## InGa2Sb3 (110) surface (space group Cmc21, orthorhombic), thickness t = 4.3 Å
HISS+SOC results
electron affinity χ: 3.57 eV

## ordered Si0.5Ge0.5 (001) surface (space group P4122, tetragonal), 6.9 Å thick hydrogen-passivated film
DFT-PBEsol results
electron affinity χ: 3.57 eV

## Y2CBr2 (space group R-3m, rhombohedral), 2D form, 3-layer stack
r²SCAN+D3(BJ)-ATM results
electron affinity χ: 4.69 eV

## Pb2HgS3 (space group C2/m), (100) surface, 12.0 Å film
DFT-HSE06 results
electron affinity χ: 3.15 eV

## NaAlSe2 (100) surface (space group I4/mcm, tetragonal), thickness t = 15.1 Å
mTASK results
electron affinity χ: 1.45 eV

## Sn2S3, neutral Sn-on-S antisite (3-fold site) in a sheet, 30-atom cell
PBEsol+D3(BJ) results
remark: doubtful
electron affinity χ: 5.03 eV

## Al2SiSe (110) surface (space group I-42d, tetragonal), thickness t = 8.0 Å
HSE03 results
electron affinity χ: 4.14 eV

## CsNdS2 (11-20) surface (space group R-3m, rhombohedral), thickness t = 6.3 Å
r²SCAN+SOC results
electron affinity χ: 2.69 eV

## MgSe2 (space group C2/m), (010) surface, 8.9 Å film
DFT-PBEsol results
electron affinity χ: 4.84 eV

## NaBGeO4 (space group I-4), (100) surface, 9.6 Å film
DFT-PBEsol results
electron affinity χ: 4.32 eV

## SnBr2 (tin(II) bromide) (space group P-3m1, trigonal), 2D form, 2-layer stack
rev-vdW-DF2 results
electron affinity χ: 4.52 eV

## GaB4As5 (100) surface (space group Imm2, orthorhombic), thickness t = 3.5 Å
DFT-PBEsol results
electron affinity χ: 4.15 eV

## WSTe (space group R3m, rhombohedral), 2D form, 2-layer stack
r²SCAN+rVV10+SOC results
remark: doubtful
electron affinity χ: 3.18 eV

## RbNaTlBi, (11-20)-oriented slab, ~11 Å thick, indexed on the ordered crystal's axes, outermost Na replaced by In
DFT-HSE06 results
electron affinity χ: 2.94 eV

## PbCdSTe (11-20) surface (space group R3m, rhombohedral), thickness t = 6.3 Å
DFT-r2SCAN results
electron affinity χ: 3.06 eV

## Na2CdSiSe4 (space group I-42m), (100) surface, 11.2 Å film
r²SCAN+rVV10 results
electron affinity χ: 3.54 eV

## NaIn2I3 (001) surface (space group Immm, orthorhombic), thickness t = 21.5 Å
TM results
electron affinity χ: 3.32 eV

## Ga5P2As2Sb (100) surface (space group C2, monoclinic), thickness t = 13.4 Å
DFT-HSE06 results
electron affinity χ: 3.55 eV

## B2PSb (11-20) surface (space group R3m, rhombohedral), thickness t = 8.6 Å
DFT-r2SCAN results
electron affinity χ: 4.71 eV

## SnGe2Se2Te (110) surface (space group Cmc21, orthorhombic), thickness t = 17.1 Å
HSEsol results
electron affinity χ: 3.57 eV

## AsS2 (space group C2, monoclinic), 2D form, 2-layer stack
HISS results
remark: doubtful: the cells may differ in a second way, such as a distortion that only some of them made, so their differences needn't come from the stated change
electron affinity χ: 3.17 eV

## AgSnInSe3 (110) surface (space group Cmcm, orthorhombic), thickness t = 11.3 Å
DFT (LDA) results
electron affinity χ: 5.14 eV

## ordered NaBr0.2I0.8 (100) surface (space group I4/mmm, tetragonal), thickness t = 9.0 Å
DFT (LDA) results
electron affinity χ: 2.91 eV

## BaSrSeTe (11-20) surface (space group R3m, rhombohedral), thickness t = 9.3 Å
DFT-r2SCAN results
electron affinity χ: 2.08 eV

## Ca2MoO5 (100) surface (space group C2, monoclinic), thickness t = 8.6 Å
MGGAC results
electron affinity χ: 2.21 eV

## Pb2CdS3 (100) surface (space group Imm2, orthorhombic), thickness t = 8.4 Å
rev-vdW-DF2 results
electron affinity χ: 3.82 eV

## In4P3As, (11-20) film, about 10 Å thick ({110} on the underlying cubic axes), with N for the outermost As
PBEsol+D3(BJ) results
electron affinity χ: 4.23 eV

## CoFCl, V_Cl[0] in a sheet, 36 atoms per supercell
DFT-PBEsol results
electron affinity χ: 5.39 eV

## YMoN3 (110) surface (space group P21/m, monoclinic), thickness t = 11.9 Å
HISS+SOC results
electron affinity χ: 3.59 eV

## Yb2OS2 (010) surface (space group P21/c, monoclinic), thickness t = 6.7 Å
DFT-PBEsol results
remark: 4f levels left out
electron affinity χ: 3.74 eV

## ZrS2 (zirconium disulfide) (space group Fd-3m, cubic), (001) surface, thickness t = 7.7 Å
DFT (LDA) results
electron affinity χ: 5.44 eV

## HfZrN2O (space group I4mm), (100) surface, 8.0 Å film
r²SCAN+SOC results
electron affinity χ: 2.15 eV